Calculated properties

When hexagonal Al₅C₆CrTa₁₂ in P-62m is calculated with PBEsol, the incompressibility is 206 GPa. When tetragonal O₂PbZr₃ in P-4m2 is calculated with r2SCAN+rVV10, the D_calc is 8.32 g/cm³, the energy above the lowest-energy combination of other phases is 121 meV atom⁻¹, the atomisation energy per atom is 6.45 eV atom⁻¹ and the density of states at the Fermi energy is 0.23 per eV per atom. We ran r2SCAN+rVV10 on a (017)-oriented triclinic B₂₄Br₆FN₂₂O₂Sb₅ surface in P1 (remark: may be polar) and found that its surface energy σ is 0.20 J/m^2. When cubic Mn₂NbTi in Fm-3m is calculated with r²SCAN, the E_f is -0.07 eV atom⁻¹. When Te2S in P21 is calculated with r2SCAN+rVV10, the D_calc is 4.96 g/cm³, the energy above the lowest-energy combination of other phases is 22 meV atom⁻¹ and the atomisation energy per atom is 2.67 eV atom⁻¹. When CoPd7Ga4 in Pm is calculated with r²SCAN, the incompressibility is 163 GPa. When tetragonal HfMg₂V in P4/nmm is calculated with r²SCAN, the magnetic moment per atom is 0.00 μ_B/atom. When rhombohedral CdMoTe₂ in R-3m is calculated with r2SCAN+rVV10, the magnetic moment per atom is 0.00 μ_B/atom. When orthorhombic Au₂O₄Sn in Amm2 is calculated with PET-MAD, harmonic, on a structure that the potential relaxed and DFT didn't, the frequency of the softest zone-centre optic mode with a machine-learning interatomic potential (negative when imaginary) is 39 cm-1, the highest Γ-point phonon frequency without LO-TO splitting (machine-learning potential) is 736 cm-1, the lowest cell-doubling zone-boundary phonon frequency (MLIP, imaginary modes shown as negative) is 16 cm-1, the frequency of the most unstable phonon mode with a machine-learned interatomic potential (negative, or 0 if all modes are stable) is 0 cm-1, the highest phonon frequency from a machine-learned interatomic potential is 737 cm-1 and the first moment of the normalised phonon DOS from a machine-learned potential is 332 cm-1. We ran r²SCAN on tetragonal FeNb₁₁O₁₂ in I4/mmm and found that its atomic volume is 12.4 Å^3/atom. When trigonal InNi₄Rh in P3m1 is calculated with r²SCAN, the incompressibility is 175 GPa. We ran r²SCAN on a (100)-oriented orthorhombic Mn₂NiSb surface in Pmn2₁ and found that its surface energy σ is 0.85 J/m^2. We ran r²SCAN on o-B₃Ni₄ and found that its incompressibility is 277 GPa. We ran the RPA on two polymorphs on AlN and found that its RPA correction to the energy relative to the starting structure is 0.0 meV atom⁻¹ and its RPA relative energy (starting structure as zero) is 0.0 meV atom⁻¹. Experiment gives MgN2Si (Pna21) a density of 3140 kg/m³ (ceramic, 300 K). When chalcopyrite MgN₂Si is calculated with r²SCAN, the D_calc is 3.16 g/cm³, the energy above the lowest-energy combination of other phases is 33 meV atom⁻¹ and the atomisation energy per atom is 5.33 eV atom⁻¹. When monoclinic C₃Cr₅Mg₂ in P2₁/m is calculated with r²SCAN, the maximum local magnetic moment is 2.92 Bohr magnetons. We ran r²SCAN on monoclinic CaHf₅Pd in P2/m and found that its magnetic moment per atom is 0.00 μ_B/atom. When orthorhombic NbSb₂Th₂Zr in Immm is calculated with PBEsol, the modulus of rigidity is 40 GPa and the E is 106 GPa. When Sc3AlC2OF2 in P63mc is calculated with r²SCAN, the atomic volume is 12.0 Å^3/atom. We ran r²SCAN on trigonal Bi₂O₆U in P-3m1 and found that its atomic volume is 13.9 Å^3/atom. We ran r²SCAN on a (101)-oriented orthorhombic MgN₄Ta₂Ti surface in Pmma and found that its surface energy σ is 2.43 J/m^2. We ran r2SCAN+DMFT at 600 K with a fixed double counting, paramagnetic on cubic Mn₂NbSn in Fm-3m (double counting: fixed, bands: r2scan, kelvin: 600) and found that its energy gap from paramagnetic DMFT is 0.0 eV, its maximum single-axis long-lived local moment of the paramagnetic phase from DMFT is 0.96 Bohr magnetons and its largest equal-time local moment along one axis in DMFT is 2.20 Bohr magnetons. We ran r2SCAN+rVV10 on MgSnSe in Cm and found that its E_f is -0.93 eV atom⁻¹. When (NO2)2Zr4(NO3)(PO4)2(OH)F10 in P1 (start: HSE06) is calculated with derived from G0W0 from HSE06, the G0W0 correction to the HSE06 band gap is 3.62 eV.